Simulation summary

transition-state theory on HSE06-D3(BJ)//r2SCAN+rVV10 gives the reaction O-H* + MoCl5 → O-MoCl4* + HCl at a full inhibitor layer of benzotriazole (bound by benzotriazole + OH* → C6H4N3* + H2O; 3.6 per nm²) on a-Al$_{2}$O$_{3}$ (7.2 OH/nm²) (at a gas pressure of 10 Pa, in a 1.11 nm² simulation cell) (remark: not checked against measurements; a structure isn't fully relaxed; from a constrained structure, not a true saddle; one patch of a glass that a learned potential made; the slab has a lower form; with estimated vibrations) a log10 of the rate constant of the reaction from the adsorbed state in s⁻¹ (400 °C) of -20.4.

transition-state theory on ωB97M-V//r2SCAN+rVV10 gives the reaction HCOOH → O2CH* + H* (by O-H scission) on a-HfO$_{2}$ (6.7 OH/nm²) (at a gas pressure of 10 Pa, in a 1.19 nm² simulation cell) (remark: r2SCAN+rVV10 missed its lab check on sticking probabilities; one patch of a glass that a learned potential made; the saddle may be that of another motion; with estimated vibrations) a log10 of the rate constant of the reaction from the adsorbed state in s⁻¹ (250 °C) of 8.7.